{"formula": "PbGaIO6", "sg": "P312, no. 149", "case": "+1% biaxial strain in the (0001) plane", "xc": "SCAN", "energy relative to the unstrained cell [meV/atom]": 2.122, "mean in-plane stress, positive in tension [GPa]": 2.801}
{"formula": "SrCaAg2Ga2", "sg": "P-3m1", "xc": "HSE12s+SOC", "density of states within about 0.2 eV of the Fermi level [states/eV per atom]": 0.542}
{"formula": "alpha-AgGaO2", "sg": "R-3m", "xc": "BLYP+D3(BJ)", "theoretical smallest direct gap [eV]": 1.576, "measured": "AgGaO2 (β, Pna21): band gap = 2.1 eV"}
{"formula": "InCa3O", "sg": "Pm-3m, no. 221", "xc": "SevenNet-0 (machine-learned potential)", "volume [Å³/atom]": 23.1}
{"formula": "MoCu", "sg": "P63/mmc", "xc": "hybrid DFT (HSE06)", "volume [Å³/atom]": 15.0}
{"formula": "Au2AgCuIn2", "sg": "P-4m2", "xc": "PET-OMat-S (machine-learned potential)", "formation energy [eV/atom]": -0.06}
{"formula": "Pt5Mg", "sg": "P4/mmm", "case": "on the lattice of Pt5Ag", "xc": "MACE-MPA-0 (machine-learned potential)", "lowest optical phonon at the zone centre (negative if imaginary) [cm⁻¹]": 43.22}
{"formula": "Tl2NaKI4", "sg": "P2/m, no. 10", "xc": "mBEEF", "remark": "doubtful", "electron effective mass [m_e]": 0.70}
{"formula": "Al2GaP3", "sg": "R3", "xc": "r2SCAN+D3(BJ)", "lowest optical phonon at the zone centre (negative if imaginary) [cm⁻¹]": 97.93, "mean electronic relative permittivity": 7.974, "long-wavelength refractive index (mean over directions)": 2.824, "birefringence (extraordinary less ordinary index)": 0.053}
{"formula": "AlK2H5", "sg": "P4/mmm, no. 123", "xc": "HSE12", "electron effective mass [m_e]": 0.48}
{"formula": "Ca3SiO5", "sg": "P-43m, no. 215", "xc": "evGW0@r2SCAN", "theoretical band gap [eV]": 5.62}
{"formula": "CuLaAl2", "sg": "F-43m, no. 216", "xc": "hybrid DFT (HSE06)", "remark": "doubtful: it includes the strain energy of another functional's geometry", "formation energy [eV/atom]": -0.27}
{"formula": "Ac4N2Se3", "sg": "C2/m", "case": "on the lattice of Ac4N2S3", "xc": "hybrid DFT (HSE06)", "theoretical smallest direct gap [eV]": 2.192}
{"formula": "SrNi2Si2", "sg": "I4/mmm", "xc": "DFT-PBEsol", "resistivity at 300 K [μΩ cm]": 23.4}
{"formula": "AlPtCuMg", "sg": "F-43m, no. 216", "xc": "DFT-PBEsol", "bulk modulus [GPa]": 136}
{"formula": "Zr2Ag3", "sg": "I4/mmm", "xc": "DFT (r2SCAN)", "resistivity times mean free path, ρλ (along c) [10⁻¹⁶ Ω m²]": 23.75}
{"formula": "WTi2HfN4", "sg": "Pmm2, no. 25", "xc": "SevenNet-0 (machine-learned potential)", "shear modulus (Hill average) [GPa]": 113.8, "Young's modulus (Hill average) [GPa]": 302.9, "Poisson's ratio (Hill average)": 0.331, "longitudinal speed of sound in a polycrystal [km/s]": 6.576, "transverse speed of sound in a polycrystal [km/s]": 3.306, "elastic Debye temperature [K]": 508.1}
{"formula": "Ga2InN2As", "sg": "P3m1, no. 156", "case": "at 10 GPa", "xc": "DFT-PBEsol", "density of states within about 0.2 eV of the Fermi level [states/eV per atom]": 0.094}
{"formula": "Ba2RuGaO6", "sg": "Fm-3m", "xc": "DFT-PBEsol", "remark": "not the ground state", "Poisson's ratio (Hill average)": 0.272, "longitudinal speed of sound in a polycrystal [km/s]": 6.298, "transverse speed of sound in a polycrystal [km/s]": 3.522, "elastic Debye temperature [K]": 502.8}
{"formula": "AlInCu2S4", "sg": "I-42m, no. 121", "xc": "DFT (LDA)", "hole mass (harmonic mean over directions) [m_e]": 0.318}
{"formula": "SrAg2S2", "sg": "I41/amd", "xc": "hybrid DFT (HSE06)", "lattice constant a [Å]": 6.159, "lattice constant c [Å]": 12.81, "density [g/cm³]": 5.023, "mean distance to the nearest neighbour [Å]": 2.506, "shortest distance from S to its first shell of neighbours [Å]": 2.387, "longest distance from S to its first shell of neighbours [Å]": 2.387}
{"formula": "cubic Heusler GaMn3", "xc": "HSE12s", "remark": "not the ground state", "magnetic moment [μB/atom]": 3.28, "measured": "GaMn3 (cubic D0_3, Fm-3m): saturation moment per atom = 0.133 μB (film, 300 K, on V-buffered MgO, possible atomic disorder)"}
{"formula": "AgZn5Au2La4", "sg": "Fmm2, no. 42", "xc": "HSE03", "volume [Å³/atom]": 23.7}
{"formula": "L10 PtNi", "xc": "optB86b-vdW", "volume [Å³/atom]": 13.1}